Computed values

At the DFT-r2SCAN level, HoHSe [P-6m2] shows a strongest Raman line percent of area of 96.